cubic Cs2RbAsBr6 (Fm-3m) (+1.5% biaxial strain in the (001) plane) was studied in PET-OMat-S (machine-learned potential), where its mean atomic volume equals 43 Å^3/atom.